- PdCuZnAl (P4mm, No. 99): DFT (LDA) near-Fermi-level density of states (DOS, window half-width ≈ 0.2 eV) 0.286 states/eV per atom, mean Fermi velocity ⟨vF⟩ 9.734 10⁵ m/s
- Ta4Nb3 (I4/mmm, No. 139): DFT (r2SCAN) near-Fermi-level density of states (DOS, window half-width ≈ 0.2 eV) 1.393 states/eV per atom
- In2Te (C2/m, No. 12): DFT (LDA) (remark: doubtful) near-Fermi-level density of states (DOS, window half-width ≈ 0.2 eV) 0.424 states/eV per atom
- Co3PtN (Pm-3m): r²SCAN+rVV10 near-Fermi-level density of states (DOS, window half-width ≈ 0.2 eV) 0.784 states/eV per atom, spin polarization near EF -80.82 %, highest spin moment of any atom 1.778 μ_B